DFT results

With DFT (PBEsol), we obtain for CdS (P63/mmc) a density of 6.018 g/cm³, a mean distance to the nearest neighbour of 2.712 Å, a lattice constant a of 3.806 Å, a lattice constant c of 6.355 Å and a shortest distance from Cd to another atom of 2.712 Å. When CdS (greenockite, hexagonal, P63mc) is measured, the density is 4.82 g/cm³.
Calculations on FeSi-type PtGa with DFT (PBEsol) yield a density of 14.92 g/cm³, a mean distance to the nearest neighbour of 2.591 Å, a lattice constant a of 4.904 Å and a mean distance from the Ga site to its 7 nearest neighbours of 2.626 Å. Measurements on it find a = 4.91 Å (FeSi type, X-ray diffraction).